Compound; Theory; Remark; ΔH_rxn(298 K) [eV]
reaction Ti(CH3CH(CH3)O)4(g) + 2 SiHCl3(g) → TiSi2(s) + 4 CH3C(CH3)O(g) + 6 HCl(g); ωB97M-V with measured sublimation enthalpies and rev-vdW-DF2's formation energy of the solid; this method missed its lab check; 8.90